DFT results

CdZnSeTe in P3m1, #156, (11-20)-plane biaxial strain: +2.25% by DFT (LDA) → harmonic average of the effective mass of holes over crystal directions 0.154 m₀, strain energy E_s 7.556 meV per atom, average in-plane stress (tensile positive) 1.958 GPa
WHfSe2Te2 in P-6m2, #187, under uniaxial strain of +1% in the [11-20] direction by r2SCAN+D3(BJ) → c-axis lattice parameter 13.69 Å, ρ 8.614 g/cm^3, nearest-neighbor distance averaged over all atoms 2.704 Å, d_min(Se–first shell) 2.583 Å, longest Se–neighbour distance in the first coordination sphere 2.596 Å, mean transverse normal strain -0.283 %